DFT results

formula & method & net change in energy since the start [eV] \\
\hline
Si: silicon with 1 H added and 2 Si removed, in charge state −1, structure 99f872 & PBEsol & -0.97 \\
HfO2: monoclinic HfO2 with 2 Al added, and 2 Hf and 1 O removed, structure 68575a & PBEsol & -0.79 \\
Al2O3: α-Al2O3 with 1 Hf and 1 Mg added, and 3 Al removed, in charge state −1, structure ec9b35 & PBEsol & -0.46 \\
InSe: monolayer InSe with 1 Au and 2 O added, and 1 Se removed, structure b30d55 & PBEsol & -3.20 \\
SiC: 4H-SiC with 2 Cl and 1 H added, in charge state +2, structure 56ae7e & PBEsol & -0.79 \\